Computed values

Q: What does PET-OMat-S (machine-learned potential) give for Ti2HfCN2 [Imm2] (remark: without LO-TO splitting)?
A: The maximum zone-center phonon frequency (no LO-TO splitting) is 659 cm⁻¹.

Task: estimate the SevenNet-l3i5 (machine-learned potential) result for ordered NiGe0.5Si0.5 [Pmc2_1] (remark: without LO-TO splitting).
Answer: maximum zone-center phonon frequency (no LO-TO splitting) 347 cm⁻¹